First-principles data

* B20 FeSi, iron-site zirconium (ZrFe), 1/32 substitution: SevenNet-l3i5+D3(BJ) (machine-learned potential) substitution energy 1.14 eV
* Ga2PtY2, (010) film, slab thickness of about 8 Å, indexed in the ordered cell, Ga atoms nearest the surface replaced with Pb: DFT-PBEsol mean distance to the nearest neighbour 2.687 Å, height between the outermost atoms 7.922 Å, distance from a replaced site to the nearest atom of the rest of the film 2.857 Å
* GaPt8 (I4/mmm, tetragonal): DFT (r2SCAN) lattice constant a 8.305 Å, lattice constant c 3.947 Å
* (110)-oriented FeGa5Ru4 surface (P4/mmm, tetragonal), 6.3 Å thick layer: hybrid DFT (HSE06) (remark: doubtful: it includes the strain energy of another functional's geometry) surface energy 1.66 J/m²
* (001)-oriented IrScY surface (Pnma, orthorhombic), 12.8 Å thick layer: HSEsol work function 2.99 eV
* Au4Ca2Ga3Sn (P-4m2, tetragonal), neutral tin-on-gallium antisite defect (SnGa) (4-fold site), 30-atom cell, μ_i = μ_i(pure element): DFT (r2SCAN) formation energy 0.25 eV
* (11-20)-oriented MgSe2Sr surface (R-3m, rhombohedral), 10.3 Å thick layer: TASK electron affinity 0.68 eV
* (110)-oriented Hf5In3 surface (P4/mmm, tetragonal), 6.5 Å thick layer: DFT-PBEsol density of states within about 0.2 eV of the Fermi level 1.226 states/eV per atom
* IrScTi (Pnma, orthorhombic): r²SCAN+SOC (remark: doubtful: it includes the strain energy of another functional's geometry) formation energy -0.87 eV per atom
* AsGaInSb (P4mm, tetragonal), arsenic-site germanium (GeAs), 1/8 substitution: DFT-PBEsol density of states within about 0.4 eV of the Fermi level 0.413 states/eV per atom
* Ir2Ru3 (P-6m2, hexagonal): DFT (r2SCAN) lattice constant a 2.717 Å, lattice constant c 21.56 Å
* GeMn3 (P6_3/mmc, hexagonal): MACE-MPA-0 (machine-learned potential) volume 11.9 Å³ per atom
* Co2CuFe8NiPd4 (I4/mmm, tetragonal): N12 magnetic moment 1.60 μB per atom
* Co2HfSi2 (I4/mmm, tetragonal), cobalt-site gallium (GaCo), 1/10 substitution: BEEF-vdW density of states within about 0.4 eV of the Fermi level 0.583 states/eV per atom
* Al2As6GaIn3 (Cm, monoclinic), neutral vacancy on the aluminum sublattice (VAl) (site 1 of 2), 36-atom cell, μ_i = μ_i(pure element): DFT (LDA) (remark: doubtful: it includes the strain energy of another functional's geometry) formation energy 4.16 eV
* (100)-oriented AuCaZn3 surface (I4mm, tetragonal), 4.1 Å thick layer: hybrid DFT (HSE06) work function 3.41 eV
* Cu2O4ScY (P-3m1, trigonal): DFT (LDA) theoretical smallest direct gap 2.449 eV
* As2Pd7Zr (I4/mmm, tetragonal): DFT-PBEsol lowest optical phonon at the zone centre (negative if imaginary) 73.78 cm⁻¹
* AsCo2GaNb2 (I-42d, tetragonal): DFT (r2SCAN) formation energy -0.52 eV per atom
* Mo4Nb4W3, (110) film, slab thickness of about 9 Å, indexed in the ordered cell, W atoms nearest the surface replaced with Co: DFT-PBEsol work function 4.20 eV
* CoPtCu2 (P4mm): DFT (LDA) density of states within about 0.2 eV of the Fermi level 0.702 states/eV per atom, mean Fermi velocity 3.554 10⁵ m/s, spin polarisation near the Fermi level -44.86 %, largest spin moment on one atom 1.546 μB
* purple plague (AuAl2) (Fm-3m), Ag substituting for Au, 1 in 8: DFT (r2SCAN) substitution energy 1.49 eV
* alpha-MoNiO4 (C2/m, monoclinic), molybdenum-site tungsten (WMo) (site 1 of 2), dopant: W, 12.5%: r²SCAN+rVV10 net spin moment of the cell 16 μB, largest spin moment on one atom 1.657 μB
* Ga2AlN2P (Imm2), (100) surface, 5.1 Å film: DFT (r2SCAN) surface energy 1.25 J/m²
* Co3CuAl2 (P4mm), neutral Cu vacancy, 24-atom cell, from the pure elements: hybrid DFT (HSE06) (remark: doubtful: it includes the strain energy of another functional's geometry) formation energy 0.11 eV
* KFeCr2O8 (C2/m): DFT (r2SCAN) (remark: not the ground state) largest spin moment on one atom 3.987 μB
* AlCo4W (P-3m1, trigonal): HISS magnetic moment 1.30 μB per atom
* (110)-oriented CdPb2SeTe2 surface (C2/m, monoclinic), 8.3 Å thick layer: HISS electron affinity 3.36 eV
* Cu6PtZn (P4/mmm, tetragonal): DFT (r2SCAN) lattice constant a 5.169 Å, lattice constant c 3.657 Å
* MoSe3TeV (Imm2, orthorhombic): HSE06+D3(BJ) largest spin moment on one atom 1.313 μB
* PdRhSe3 (R-3), (10-10) surface, 7.3 Å film: r²SCAN+SOC (remark: doubtful: it includes the strain energy of another functional's geometry) surface energy 0.73 J/m²
* F7K3Ni2 (I4/mmm, tetragonal), potassium-site strontium (SrK) (9-fold site), 1/6 substitution: DFT (r2SCAN) (remark: not the ground state) lattice constant a 4.058 Å, lattice constant c 20.76 Å, mean distance from the doped site to its 9 nearest neighbours 2.674 Å, change in volume per atom 1.338 %